DFT results

crystal  space group  theory  heat of formation [eV per atom]
orthorhombic Ga2PdPr  Cmcm  r2SCAN  -0.80
triclinic Al4Zn7Cu6Se8S8  P1  r2SCAN  -0.79
trigonal iron(III) tellurate (Fe2TeO6)  P321  r2SCAN+rVV10  -1.48
monoclinic Os4Ta5Li  C2/m  r2SCAN  -0.27